With r2SCAN+rVV10, we obtain for polar orthorhombic (Pca21) ZrO2 with N on 3.12% of the anion sites and H on 3.12% of the anion sites (stress-free, Zr32O60N2H2 cell, uniform polarization reversal with the polar and spacer layers swapping roles) a volume per cation site (TS) of 34.08 Å³ and a calculated band gap (at the transition state) of 3.9 eV. With r2SCAN+rVV10, we obtain for the zinc blende polymorph of ZnO with an anion-site Se fraction of 2.08% (stress-free, Zn48O47Se cell) a volume per cation of 23.70 Å³.